First-principles data

## hydroxylated monoclinic HfO2(001), with 7.6 bridging OH per nm², Hf atom (bonded to 4 N, and to 2 O of the surface) of intact adsorbed Hf(NMe2)4, coverage 0.95 per nm²
HSE06 ΔSCF on r²SCAN+rVV10 geometries results
remark: its lab check passed, but had no case like this; at best metastable, as a reacted form is lower; less sure for a transition metal in a compound
Hf 4f7/2 binding energy shift relative to the substrate peak: -0.54 eV